First-principles data

α-Al₂O₃ (space group R3̄c, #167), oxygen self-interstitial, charge +1, C1 symmetry, atom: the defect's O, with 1 O and 1 Al as neighbours | r2SCAN | bond angle O-O-Al: 109 degrees